Calculated properties

Q: What does optB88-vdW//r²SCAN+rVV10 give for the reaction O-H* + Si(NCO)4 → O-Si(NCO)3* + HNCO on a-SiO2 with an OH site density of 4.1 sites/nm² (slab cell with a surface area of 1.45 nm²) (remark: r2SCAN+rVV10 missed its lab check on barriers; one patch of a glass that a learned potential made; the slab has a lower form)?
A: The apparent barrier (transition state vs. separated reactants) is 0.18 eV.

Task: estimate the PBEsol result for Sc-substituted GaN in the layered hexagonal phase, kept flat, with Sc at 8.33% cation-site occupancy (lattice-matched in plane to wurtzite (0001), biaxially strained by +3%, one SQS supercell (Ga44Sc4N48)) (remark: not checked against measurements).
Answer: a lattice parameter 3.306 Å and lattice constant c 4.750 Å